GeSb$_{2}$Se$_{4}$ (R3m), atomically thin sheet, 2 layers; r2SCAN+rVV10 (remark: doubtful); WF 5.81 eV
In (Im-3m), (111) surface, 6.4 Å film; PET-MAD-S 1.6 (machine-learned potential); γ$_{surf}$ 0.34 J/m² [expt.: In (I4/mmm): mean surface energy = 0.63 J/m² (generally measured just below the melting point)]
clinopyroxene MgGeO3 (C2/c), (001) surface, 7.6 Å film; DFT-PBE; VBM depth below vacuum 6.39 eV
CuNiCoMo(100) slab (I$\bar{4}$m2), 7.2 Å film; DFT-PBE; average nearest-neighbor distance ⟨d$_{NN}$⟩ 2.450 Å; height difference between the highest and lowest nuclei in the film 5.589 Å; minimum interatomic distance 2.401 Å
ZrCdAu$_{6}$S$_{6}$ (R3); MACE-MPA-0+D3(BJ) (machine-learned potential); elastic stiffness constant C$_{44}$ 15.81 GPa; frequency of the highest optical mode at Γ in the computed cell 350.7 1/cm; Poisson's ratio (Voigt–Reuss–Hill average) 0.317; speed of sound (longitudinal, polycrystalline) 2.466 km s⁻¹; transverse sound velocity v$_{t}$ of the polycrystalline aggregate 1.276 km s⁻¹; Debye temperature from elastic constants 149.1 K
PbCdMgO$_{4}$ (Imma); PBE+D3(BJ) (remark: doubtful: it includes the strain energy of another functional's geometry); ΔE$_{mix}$ vs. Fd$\bar{3}$m Cd$_{2}$PbO$_{4}$ and Fd$\bar{3}$m Mg$_{2}$PbO$_{4}$ 35.97 meV atom⁻¹
AlGaPAs (P3m1), neutral phosphorus antisite on the arsenic site, 36-atom cell, from the pure elements; SevenNet-0 (machine-learned potential); E$_{form}$ -0.25 eV
aluminium tantalate (AlTaO$_{4}$) (C2/m), (001) facet, 6.2 Å film; WC; VBM depth below vacuum 6.88 eV
GaIn$_{2}$P$_{2}$Sb (P3m1); DFT-PBEsol; formation enthalpy -0.11 eV atom⁻¹
GaInNAs(11$\bar{2}$0) slab (R3m), 7.4 Å film; PW91; VBM depth below vacuum 5.05 eV
ZnCdTe$_{2}$ (P3m1), manganese-on-zinc substitution, under +2% of biaxial strain in the (0001) plane, 25% Mn; DFT-PBE; lattice parameter a 4.601 Å; unit cell dimension c 7.341 Å; average distance from the dopant site to its 4 nearest neighbors 2.772 Å; change in average atomic volume 0.115 %
NbTaN (P31m), neutral tantalum-site vacancy, 27-atom cell, from the pure elements; DFT-PBEsol; E$_{form}$ 3.00 eV
fluorite-type strontium fluoride; GLLB-SC; calculated VBM–CBM gap 12.88 eV
Si$_{5}$Ge$_{3}$ (P$\bar{4}$3m); DFT-PBE; Hill shear modulus 59.08 GPa; Hill Young's modulus E$_{H}$ 141.4 GPa; ΔH$_{mix}$ from the Fd$\bar{3}$m end members Si and Ge 22.43 meV atom⁻¹; Poisson's ratio (Voigt–Reuss–Hill average) 0.197; Vickers hardness (empirical model) 8.921 GPa; speed of sound (longitudinal, polycrystalline) 6.743 km s⁻¹
CdZn3S3Se (P3m1), under +3% of biaxial strain in the (0001) plane (on the ordered crystal's own axes); HSE06@PBE; calculated maximum bandgap in the neighbourhood of the Fermi energy 2.401 eV; calculated highest occupied to lowest unoccupied eigenvalue gap 2.401 eV
marcasite-type osmium diantimonide(100) slab, 8.9 Å film; DFT (LDA); WF 4.66 eV
ZnSrNF(100) slab (P4/nmm), 3.7 Å film; HSE06@PBE; calculated VBM–CBM gap 2.00 eV
2H-silicon carbide (P6$_{3}$mc), under -0.75% of biaxial strain in the (0001) plane; DFT-PBEsol; lattice parameter a 3.052 Å; unit cell dimension c 5.056 Å [expt.: unstrained SiC (2H, P63mc): a = 3.08 Å (approximate value)]
cobalt monoboride (CoB) (Pnma), (100) facet, 5.1 Å film; DFT-PBE (remark: doubtful: it includes the strain energy of another functional's geometry); γ$_{surf}$ 3.00 J/m²
C40 niobium disilicide(0001) slab (P6$_{2}$22), 4.4 Å film; DFT (r2SCAN); WF 4.27 eV [expt.: NbSi2 (P6222): work function = 4.18 eV (298 K)]
SnTiPbBaO$_{6}$ (Pm); DFT-PBEsol; ΔE$_{mix}$ vs. Pmm2 BaPbTi$_{2}$O$_{6}$ and Pmm2 BaPbSn$_{2}$O$_{6}$ 3.339 meV atom⁻¹
AlGaP$_{2}$(11$\bar{2}$0) slab (R3m), 7.8 Å film; LAK (remark: doubtful: it includes the strain energy of another functional's geometry); γ$_{surf}$ 1.00 J/m²
tetrataenite (FeNi), (110) facet, 10.7 Å film; DFT-PBE; WF 4.58 eV
Fe$_{2}$MoHfSb$_{2}$ (R3m), zirconium-on-hafnium substitution, 1 in 4; DFT-PBE; calculated maximum bandgap in the neighbourhood of the Fermi energy 0.393 eV; calculated highest occupied to lowest unoccupied eigenvalue gap 0.393 eV